Compound	Space group	Method	Energy of formation [eV/atom]
BiCoF6	P-1	r2SCAN+U	-2.33